Calculated properties

Crystal & Case & Method & Wiberg bond order (WBO) of the germanium–chlorine bond to the leaving group & q$_{IAO}$(central Ge) [e] & IAO partial charge of the leaving chlorine atom [e] \\
\hline
intermediate in the aqueous cleavage of the Ge-Cl bond of Ge(OH)3-Cl by HCl & 3 further explicit waters, etchant at 1 mol/L, its parts already together, associative path; at this point: adduct & ωB97M-V/SMD//B3LYP-D4 & 0.55 & 1.47 & -0.54 \\